DFT results

Crystal; Space group; Theory; Energy of formation [eV/atom]
BiCu6Ga; P-6m2, #187; PET-OMat-S (machine-learned potential); 0.10